{"compound": "MnVP2", "space_group": "P-3m1", "method": "PET-OMat-S (machine-learned potential)", "lowest zone-center optical phonon frequency (negative if imaginary) [1/cm]": 224.5}
{"compound": "PbB2SnO6", "space_group": "R-3", "method": "SevenNet-0 (machine-learned potential)", "lowest zone-center optical phonon frequency (negative if imaginary) [1/cm]": 76.09}
{"compound": "In5P3As2", "space_group": "I-4m2", "method": "PBEsol", "lowest zone-center optical phonon frequency (negative if imaginary) [1/cm]": 44.08}
{"compound": "rhombohedral Al2NP", "space_group": "R3m, No. 160", "system": "biaxial ε_∥ = +1.5%, (0001) plane", "method": "CHGNet 0.3.0 (machine-learned potential)", "remark": "doubtful: it relaxed to a cell whose proportions differ from the given one's by over 8%", "lowest zone-center optical phonon frequency (negative if imaginary) [1/cm]": 109.6}
{"compound": "AlB2-type ZrB2", "space_group": "P6/mmm", "system": "+3.6% uniaxial strain along [11-20], other dimensions held", "method": "r²SCAN", "lowest zone-center optical phonon frequency (negative if imaginary) [1/cm]": 421.4}
{"compound": "orthorhombic BiSbO4", "space_group": "Cmmm, No. 65", "method": "SevenNet-l3i5 (machine-learned potential)", "lowest zone-center optical phonon frequency (negative if imaginary) [1/cm]": 91.14}
{"compound": "LaCu2", "space_group": "P6/mmm", "method": "LDA", "lowest zone-center optical phonon frequency (negative if imaginary) [1/cm]": 119.0}
{"compound": "rhombohedral SbNiO3", "space_group": "R3, No. 146", "method": "MACE-MPA-0 (machine-learned potential)", "lowest zone-center optical phonon frequency (negative if imaginary) [1/cm]": 108.1}